Formula & Space group & Case & Method & Cl-O distance (in the most stable configuration found) [Å] \\
\hline
cubic rhodium metal (Rh) & Fm-3m & substitutional-interstitial Cl-O pair (Cl on the Rh site), 108-atom host supercell & DFT (r2SCAN) & 2.30 \\